Computed values

Calculations on KNi4O12P3 [Pnnm] with r²SCAN+U shifted to the HSE06 gap yield a static refractive index n(0) of 1.70, an optical dielectric constant of 2.91, a RI at 589 nm of 1.72, a Δn(λ → ∞) of 0.017, a Δn at 589 nm of 0.019 and a V-number of 49. Calculations on RbGdHgTe3 (rubidium gadolinium mercury telluride) [Cmcm] with r²SCAN+rVV10 shifted to the HSE06 gap yield a theoretical absorption threshold measured from the band-gap energy of 0.20 eV, a direct absorption edge (α = 10 μm⁻¹) of 2.54 eV, a direct absorption coefficient at 589 nm of 4.3 per μm and a photovoltaic efficiency limit of a 0.5 μm film from direct optical transitions of 24.3 %. With DFT (r2SCAN), we obtain for Ti3RuRh2 intermetallic [P4/mmm] a number of electrons in occupied 3d states per Ti atom of 2.7, a DOS-weighted average of E − E_F over occupied Ti 3d states of -2.97 eV, a number of electrons in occupied 4d states per Ru atom of 7.4, a DOS-weighted average of E − E_F over occupied Ru 4d states of -3.37 eV, a number of electrons in occupied 4d states per Rh atom of 8.3 and a DOS-weighted average of E − E_F over occupied Rh 4d states of -3.71 eV. With r²SCAN+U, we obtain for MgO13P3V3 [P2_1] a VBM offset between the two spin channels of 1.94 eV and a conduction band edge splitting ΔE_c between spin channels of 1.57 eV. Calculations on LaCu2In2 intermetallic [C2/m] with DFT (r2SCAN) yield a volume of 21.6 Å³ per atom. Calculations on In15SnBi4 intermetallic [P4/mmm] with r²SCAN+rVV10 yield a plasma frequency of 7.08 eV, a square root of the mean-square Fermi velocity of 11.1 ×10⁵ m/s, a product of resistivity and mean free path of 11.6 ×10⁻¹⁶ Ω m², a lowest Drude plasma frequency of 7.00 eV, an ω_p,max of 7.24 eV and a figure of merit ρλ along the optimal transport axis of 11.5 ×10⁻¹⁶ Ω m². Calculations on C4PTi6 [Cmcm] with DFT (r2SCAN) yield a bare intraband plasma frequency ħω_p of 2.47 eV, a minimum unscreened ħω_p over polarizations of 1.64 eV, a lowest plasmon energy ħω_pl of 21.19 eV, a fraction of incident sunlight absorbed by an opaque specimen of 49 %, a visible light transmittance of a 10 nm film of 25 % and a width of the photon-energy range with hyperbolic dispersion of 0.00 eV. Calculations on FeZrTaO6 (iron zirconium tantalum oxide) [P4_2nm] with r²SCAN+U yield a shear modulus G of 100 GPa, a Young's modulus of 261 GPa, a ν of 0.30, a volumetric mass density of 6.67 g/cm³, a bulk modulus under hydrostatic loading of 213 GPa and a Ranganathan–Ostoja-Starzewski anisotropy index of 1.3. Calculations on Ba3Cr2O9Sb [Ama2] with r²SCAN+U yield a theoretical electronic band gap of 0.21 eV. Calculations on TlYS2 (thallium yttrium sulfide) [R-3m] with r²SCAN+rVV10 yield a shear modulus G of 30.0 GPa, a Young's modulus of 75.7 GPa, a ν of 0.26, a volumetric mass density of 5.76 g/cm³, a bulk modulus under hydrostatic loading of 52.6 GPa and a Ranganathan–Ostoja-Starzewski anisotropy index of 0.59. With r²SCAN+U+rVV10 shifted to the HSE06 gap, we obtain for BaSr2MnCl8 (barium strontium manganese chloride) [P2/m] a direct absorption edge (α = 1 μm⁻¹) of 6.05 eV, a theoretical absorption threshold measured from the band-gap energy of 0.70 eV, a direct absorption edge (α = 10 μm⁻¹) of 6.71 eV, a direct absorption coefficient at 589 nm of 0.00 per μm and a photovoltaic efficiency limit of a 0.5 μm film from direct optical transitions of 0.0 %. With DFT (r2SCAN), we obtain for MgSnP2O7 [P21/c] a stiffness coefficient c44 of 30.1 GPa, a stiffness coefficient c55 of 49.4 GPa, a stiffness coefficient c66 of 41.0 GPa, a stiffness coefficient c15 of -9.3 GPa, a stiffness coefficient c25 of -10.1 GPa and a stiffness coefficient c35 of 17.4 GPa.